Simulation summary

HSEsol predicts that GaLaTe2 [R-3m] has a net spin moment of 0.00 Bohr magnetons per atom. r2SCAN+rVV10 gives In2S5Zn2 [R3m] a net spin moment of 0.00 Bohr magnetons per atom. r²SCAN gives Pd2Sc2Tl [Cmmm] a net spin moment of 0.00 Bohr magnetons per atom. r2SCAN+U predicts that inverse spinel magnesium gallate [Imma] has a net spin moment of 0.00 Bohr magnetons per atom. r²SCAN gives AuInZr [P-62m] a net spin moment of 0.00 Bohr magnetons per atom. HSE06 predicts that BeLa2O5Sr [Pna21] has a net spin moment of 0.00 Bohr magnetons per atom. r²SCAN predicts that Hf3ZrN4 [R-3m] has a net spin moment of 0.00 Bohr magnetons per atom. r²SCAN gives Ni2TaAl [Fm-3m] a net spin moment of 0.00 Bohr magnetons per atom. r²SCAN gives Ca3Ga2P4 [C2/c] a net spin moment of 0.00 Bohr magnetons per atom. r²SCAN predicts that Ca2Si3 [Cmcm] has a net spin moment of 0.00 Bohr magnetons per atom. PBEsol predicts that (CH8N5)(C4N5) [P21] has a net spin moment of 0.00 Bohr magnetons per atom. r²SCAN predicts that CsDyS2 [P63/mmc] (remark: 4f moments left out) has a net spin moment of 0.00 Bohr magnetons per atom. HSE06 gives C3In2N6 [R-3c] a net spin moment of 0.00 Bohr magnetons per atom. r²SCAN gives MgN3Nb2 [P63/mcm] a net spin moment of 0.00 Bohr magnetons per atom. r2SCAN+rVV10 gives Mg2HgCdSe4 [I-4] a net spin moment of 0.00 Bohr magnetons per atom. r2SCAN+rVV10 predicts that BiLuO3 [R3c] has a net spin moment of 0.00 Bohr magnetons per atom.